First-principles data

With PBEsol (partly with r2SCAN force constants) + T-matrix and Boltzmann transport, we obtain for substitutional arsenic on the nitrogen site in aluminum nitride (AlN) (orientation-averaged, net charge +1 e, 1 unpaired e⁻, free-carrier scattering not included) (remark: the same calculation in r2SCAN missed its lab check on dopants that give free carriers; the defect's scattering is probably a little low; leaves out scattering by the defect's spin or reorientation; rough, as it's largely extrapolated to long waves; from a small supercell, whose images affect the defect strongly; sensitive to a small gap between the defect's levels) a lattice thermal conductivity (LTC) with 1 × 10^21 defects/cm^3 at T = 300 K of 23.5 W/m·K.

With HSE06, we obtain for substitutional nickel on the zirconium site in monoclinic zirconium oxide (energetically preferred configuration in each charge state) (remark: the supercell may bias an open shell's anisotropy; not checked against measurements) a min eig(P_ij), elastic dipole tensor, q = -1, E_F − E_VBM = 0 (positive for expansion) of -9.6 eV, a median eigenvalue of P_ij for q = -1 and E_F = E_v (positive = lattice expansion) of -3.0 eV and a largest elastic dipole eigenvalue at charge -1, Fermi energy at the valence-band maximum (positive if the lattice expands) of -0.4 eV.

Calculations on XeF2 adsorbed on amorphous Al2O3 with 7.2 OH per nm² (coverage 0.90 per nm², intact) with r2SCAN+rVV10 (remark: one small patch, and a learned potential made the glass; the surface is metastable, as it has a lower form; at best metastable, as a reacted form is lower in r2SCAN+rVV10) yield a min. d(F–Al), adsorbate F to surface Al of 1.94 angstrom and a largest change in Xe-F bond length on adsorption of 0.139 angstrom.

With r2SCAN on r2SCAN+rVV10 geometries, we obtain for the Al_Hf defect at the head-to-tail 90° (011) domain wall in Pca21 HfO2 (b–c twin boundary via (a,c,b), defect with q = -1 at (0.5, 0.5, 0) in nonpolar parent coordinates, areal defect density 1/(74 Å²), boundary migrates with O remaining in the same cation tetrahedron) (remark: not checked against measurements; the periodic cell distorts the wall's potential step; the wall slides freely from some places; only estimated from the clean wall's barrier; uncorrected for its images' field, which can attract the wall) an E_a for domain-wall motion past the defect (overall, easy direction) of 0.299 eV and an overall DW propagation barrier across the defect site (harder direction) of 0.340 eV.

Calculations on a peroxo species hosting self-trapped holes (charge state +2) in amorphous In-Ga-Zn-O (cation composition 1:3:6) (within a few Å of a VBM O site, initial bonds: O–Zn 1.83 Å, O–Zn 1.84 Å, O–Zn 1.89 Å) with HSE06 (relaxed in HSE06) (remark: a learned potential made the glass; not checked against measurements, and a related check on crystals missed; one site in one model) yield an effective Hubbard correlation energy U of the defect of -0.36 eV.

With one-shot HSE06 on r2SCAN+rVV10 orbitals and geometries, we obtain for a slab model of the antipolar orthorhombic Pbca HfO2 (211) surface (free-standing, 2 cation layers) (Miller indices referred to a 10.0 × 5.2 × 5.0 Å cell, clean surface) (remark: not checked against measurements; the k-mesh can miss a band edge) an E_vac − E_CBM(bulk) averaged over both faces of 2.12 eV.

With rev-vdW-DF2, we obtain for the reaction Ru(tmm)(CO)* → Ru(tmm)* + CO* on Ru(0001) (tmm: trimethylenemethane) a Ru-C separation at the saddle point for the dissociating bond of 2.69 angstrom, a magnitude of the TS imaginary frequency with the slab atoms held fixed of 114 1/cm, a net Bader charge on the adsorbate in the activated complex of -0.74 e and a zero-point energy correction to the forward activation energy of 0.02 eV.

Calculations on V_O near the m-HfO2(001)/a-SiO2 interface (6.0 Å into the amorphous SiO2 from interface 1, total charge 0, reaction: Si-Si + H2 → Si-H + H-Si) with RPBE + transition-state theory with a kT/h prefactor (remark: one path at one site in one model; an end point may not be fully relaxed; not checked against measurements) yield a common logarithm of the zero-point-corrected back-reaction rate in s⁻¹ at 125 °C of -16.0 and a common logarithm of the zero-point-corrected back-reaction rate in s⁻¹ at 400 °C of -4.0.

With HSE06 on r2SCAN geometries, we obtain for a Ga atom (bonded to 5 O; 3.96 Å from the defect) at an O vacancy holding one H (charge -1; as H on metal; the missing O was bonded to 1 In, 1 Ga and 2 Zn; nearest metals Ga at 1.7 Å, Zn at 1.9 Å, In at 2.4 Å, Zn at 2.5 Å and Ga at 3.5 Å) in non-crystalline InGaZnO4 formed by cooling at 3 kelvin per picosecond (remark: such values missed their lab check; a learned potential made the glass; it may ionize in a larger cell; metals trap two of the electrons, and in HSE06 such forms are almost never as stable as charge +1) a nuclear quadrupole coupling constant C_Q of ⁷¹Ga of 16.2 MHz.

Calculations on the RhSi(011) surface reaction cyclo[CH(SiCl)CHCHCHCH]* → cyclo[CH(Si)CHCHCHCH]* + Cl* (MnP-type phase, silicon termination, unit cell with b < a < c) with r2SCAN+rVV10//rev-vdW-DF2 (remark: the same calculation in rev-vdW-DF2 missed its lab check) yield an E_a from the adsorbed reactant of 0.32 eV.

Calculations on substitutional erbium on the molybdenum site in 2H-molybdenum(IV) sulfide in P6_3/mmc with G0W0 from r2SCAN + r2SCAN+rVV10 relaxation energies (remark: the carriers may be the host's own; a doubtful quasiparticle; not converged with the cell's size; not checked against measurements; 4f levels left out) yield an ε(0/−) − E_v of 0.16 eV.

Calculations on the gas-phase dissociative ionization e⁻ + ZrCl4(NH3) → ZrCl4⁺ + NH3 + 2 e⁻ with r2SCAN-D4//ωB97X-D3(BJ) (remark: not checked against measurements) yield a thermochemical threshold E_th(0 K) of 11.98 eV.